## SiSn (Pmma), +1.2% equibiaxial strain in (001)
OFR2 results
elastic strain energy: 2.782 meV atom⁻¹
half-trace of the in-plane stress tensor (compression negative): 1.193 GPa